Calculated properties

monoclinic CaGa₄O₇ (No. 15), -1% uniaxial strain along [001] by GFN1-xTB (tight binding) => energy relative to the unstrained cell 0.462 meV/atom, uniaxial stress, positive in tension -1.107 GPa
rhombohedral InBP₂ (No. 160), at 4.5 GPa by PBEsol => volume 16.9 Å³/atom
orthorhombic In₃Sb (No. 25), -1.2% biaxial strain in the (100) plane by PBEsol => volume 26.2 Å³/atom
BiSbS₃, ultrathin sheet, -0.75% uniaxial strain in its plane, at right angles to a shortest lattice vector by HSE06@PBE (remark: doubtful) => electron affinity 4.92 eV
orthorhombic PdNi₃ (No. 65), -1% uniaxial strain along [001] by PBE => density of states within about 0.2 eV of the Fermi level 1.672 states/eV per atom, spin polarisation near the Fermi level -79.97 %, largest spin moment on one atom 0.748 μB, energy relative to the unstrained cell 0.874 meV/atom, uniaxial stress, positive in tension -2.194 GPa
orthorhombic CdZnSeTe (No. 25) by PET-OMat-S+D3(BJ) (machine-learned potential) => lowest optical phonon at the zone centre (negative if imaginary) 41.44 cm⁻¹
hexagonal TaMnFe₄ (No. 186) by PBE => density of states within about 0.4 eV of the Fermi level 1.165 states/eV per atom, spin polarisation near the Fermi level -6.07 %, largest spin moment on one atom 3.032 μB
Pd2TeSe3 (P21), +1% uniaxial strain along [001], other dimensions held by PBEsol => density of states within about 0.4 eV of the Fermi level 0.564 states/eV per atom, energy relative to the unstrained cell 0.633 meV/atom, uniaxial stress, positive in tension 0.999 GPa
rhombohedral PZT 50/50 (Pb₂ZrTiO₆) (No. 160) by rSCAN (remark: doubtful: it includes the strain energy of another functional's geometry) => energy relative to the Pmm2 structure -0.93 meV/atom
SnSi2 (I4/mmm) by optB88-vdW (remark: doubtful: it relaxed to a cell whose proportions differ from the given one's by over 8%) => computed band gap 0.00 eV
rhombohedral PdNi (No. 166) by revPBE => computed band gap 0.00 eV
NaYSi2O6 (P4/mmm), at 4 GPa by HSE06@PBE => computed band gap 6.26 eV
zincblende copper iodide by PET-OMat-S (machine-learned potential) => longitudinal speed of sound in a polycrystal 3.161 km/s, transverse speed of sound in a polycrystal 1.462 km/s, elastic Debye temperature 161.7 K [observed: longitudinal speed of sound 2.797 km/s (zincblende, single crystal, 300 K, Hill average of single-crystal constants, ultrasonic pulse), Debye temperature 180 K]
tetragonal NaCu₄S₃ (No. 123) by PBE => density of states within about 0.2 eV of the Fermi level 0.428 states/eV per atom
ZrNbSi4 (P2/c) by PBEsol => formation energy -0.65 eV/atom
YBa2Cu3O7 (Pmmm), -0.5% biaxial strain in the (001) plane by PBEsol => density of states within about 0.4 eV of the Fermi level 0.304 states/eV per atom, energy relative to the unstrained cell 0.660 meV/atom, mean in-plane stress, positive in tension -1.602 GPa
orthorhombic Hf₃Ti₃NiAl₂ (No. 38) by RPBE => density of states at the Fermi level 1.116 states/eV per atom
rhombohedral CsLaCl₄ (No. 166) by WC => lowest optical phonon at the zone centre (negative if imaginary) 42.75 cm⁻¹
tetragonal BSbO₄ (No. 141) by r2SCAN => hole mass (harmonic mean over directions) 1.758 m_e
TaWMo₂Se₈, ultrathin sheet by PBE => work function 5.35 eV
monoclinic Mg₂SnGeN₄ (No. 7) by PBE => hole mass (harmonic mean over directions) 0.523 m_e
orthorhombic CsAlSeTe (No. 69) by PBE => electron effective mass 0.46 m_e
rhombohedral lithium hexafluorobismuthate (LiBiF₆) (No. 148) by PET-MAD-S 1.6 (machine-learned potential) => bulk modulus 21 GPa
orthorhombic AgInH₂O₂ (No. 38) by rev-vdW-DF2 => density 6.078 g/cm³, mean distance to the nearest neighbour 1.431 Å, lattice constant a 3.375 Å, lattice constant b 3.946 Å, lattice constant c 10.53 Å, mean distance from the Ag site to its first shell of neighbours 2.554 Å
monoclinic ZnReS₄ (No. 10) by PBEsol => density of states within about 0.2 eV of the Fermi level 0.463 states/eV per atom
Zr2CN (P4/mmm), -1.5% biaxial strain in the (100) plane by PBEsol => lowest optical phonon at the zone centre (negative if imaginary) 220.4 cm⁻¹
trigonal Pd₅Hg (No. 156), -0.5% biaxial strain in the (11-20) plane by PBE => volume 16.3 Å³/atom
tungsten disulfide (WS₂), ultrathin sheet by LDA (remark: doubtful) => electron effective mass 0.31 m_e
monoclinic ordered Sc₀.₃₇₅Al₀.₆₂₅N (No. 6) by PBEsol => static dielectric constant 11.3
tetragonal ordered Si₀.₅Ge₀.₂₅Sn₀.₂₅ (No. 115) by HSE06@PBE => computed band gap 0.70 eV
tin dioxide (SnO₂), ultrathin sheet, +1% uniaxial strain in its plane, at right angles to a shortest lattice vector by PBEsol (remark: doubtful) => hole mass (harmonic mean over directions) 3.553 m_e
tetragonal ordered Zr₀.₅Ti₀.₅O₂ (No. 115) by WC (remark: doubtful: it includes the strain energy of another functional's geometry) => formation energy -3.20 eV/atom [observed: ZrTiO4 (Pbcn): formation enthalpy -2024.1 kJ/mol (298 K)]